First-principles data

At the r2SCAN+U shifted to the HSE06 gap level, the magnesium niobium vanadium oxide Mg2NbVO6 (space group R3) shows a zero-frequency electronic refractive index of 2.09, a clamped-ion dielectric permittivity ε(∞) of 4.35, an index of refraction n for 589 nm light of 2.16, a static electronic birefringence of 0.025, a birefringence (λ = 589 nm) of 0.025 and a ν_d of 17.

According to r2SCAN+U shifted to the HSE06 gap, the nickel oxide Ni5O6 (space group C2/m) has a zero-frequency electronic refractive index of 2.67, a clamped-ion dielectric permittivity ε(∞) of 7.14, an index of refraction n for 589 nm light of 3.50, a static electronic birefringence of 0.534, a birefringence (λ = 589 nm) of 1.615 and a direct absorption edge (α = 1 μm⁻¹) of 1.94 eV.

According to r2SCAN shifted to the HSE06 gap, Na2CuV2O4F6·2H2O (space group P21/c) has a zero-frequency electronic refractive index of 1.70, a clamped-ion dielectric permittivity ε(∞) of 2.90, an index of refraction n for 589 nm light of 1.73, a static electronic birefringence of 0.240, a birefringence (λ = 589 nm) of 0.263 and a ν_d of 35.

According to r2SCAN shifted to the HSE06 gap, Nb2Rh2InBi (space group I-42d) has a zero-frequency electronic refractive index of 4.60, a clamped-ion dielectric permittivity ε(∞) of 21.2, an index of refraction n for 589 nm light of 6.63, a static electronic birefringence of 0.009, a birefringence (λ = 589 nm) of 0.238 and a direct absorption edge (α = 1 μm⁻¹) of 1.27 eV.

According to r2SCAN shifted to the HSE06 gap, the cerium bismuth neptunium oxide CeBi2NpO8 (space group P-1) has a zero-frequency electronic refractive index of 2.54, a clamped-ion dielectric permittivity ε(∞) of 6.47, an index of refraction n for 589 nm light of 3.01, a static electronic birefringence of 0.347, a birefringence (λ = 589 nm) of 0.848 and a direct absorption edge (α = 1 μm⁻¹) of 2.11 eV.

At the r2SCAN shifted to the HSE06 gap level, BaSr(SO4)2 (space group P-3m1) shows a zero-frequency electronic refractive index of 1.55, a clamped-ion dielectric permittivity ε(∞) of 2.41, an index of refraction n for 589 nm light of 1.56, a static electronic birefringence of 0.020, a birefringence (λ = 589 nm) of 0.021 and a ν_d of 77.

According to r2SCAN+rVV10 shifted to the HSE06 gap, C16H15NO3S (space group P-1) has a zero-frequency electronic refractive index of 1.80, a clamped-ion dielectric permittivity ε(∞) of 3.25, an index of refraction n for 589 nm light of 1.86, a static electronic birefringence of 0.181, a birefringence (λ = 589 nm) of 0.202 and a ν_d of 20.

According to r2SCAN+rVV10 shifted to the HSE06 gap, the thallium mercury tin selenide Tl2HgSnSe4 (space group I-42m) has a zero-frequency electronic refractive index of 3.08, a clamped-ion dielectric permittivity ε(∞) of 9.51, an index of refraction n for 589 nm light of 3.81, a static electronic birefringence of 0.168, a birefringence (λ = 589 nm) of 0.062 and a direct absorption edge (α = 1 μm⁻¹) of 1.74 eV.

According to r2SCAN+rVV10 shifted to the HSE06 gap, the rubidium niobium sulfide RbNbS6 (space group Cc) has a zero-frequency electronic refractive index of 2.43, a clamped-ion dielectric permittivity ε(∞) of 5.90, an index of refraction n for 589 nm light of 2.62, a static electronic birefringence of 0.196, a birefringence (λ = 589 nm) of 0.237 and a direct absorption edge (α = 1 μm⁻¹) of 2.72 eV.

According to r2SCAN+rVV10 shifted to the HSE06 gap, SrLaAuTeSe2 (space group Cmcm) has a zero-frequency electronic refractive index of 2.74, a clamped-ion dielectric permittivity ε(∞) of 7.53, an index of refraction n for 589 nm light of 3.13, a static electronic birefringence of 0.044, a birefringence (λ = 589 nm) of 0.160 and a direct absorption edge (α = 1 μm⁻¹) of 2.06 eV.

At the r2SCAN+rVV10 shifted to the HSE06 gap level, FeTaTe2 (space group Cm) shows a zero-frequency electronic refractive index of 5.48, a clamped-ion dielectric permittivity ε(∞) of 30.0, an index of refraction n for 589 nm light of 3.67, a static electronic birefringence of 3.328, a birefringence (λ = 589 nm) of 0.881 and a direct absorption edge (α = 1 μm⁻¹) of 0.26 eV.

According to r2SCAN shifted to the HSE06 gap, BaLa2In2O7 (space group P42/mnm) has a zero-frequency electronic refractive index of 2.02, a clamped-ion dielectric permittivity ε(∞) of 4.07, an index of refraction n for 589 nm light of 2.06, a static electronic birefringence of 0.010, a birefringence (λ = 589 nm) of 0.010 and a ν_d of 33.